Calculated properties

Calculations on tetragonal Hf2MoSi2 in P4/mbm with HSE06 yield a density of states N(E) averaged over approximately EF ± 0.2 eV of 0.217 states/eV per atom.

Calculations on Ni on the Au site (Ni_Au) in monoclinic LaAu2ZnAl2 in C2/m (1 in 8) with HISS yield a density of states N(E) averaged over approximately EF ± 0.4 eV of 0.401 states/eV per atom.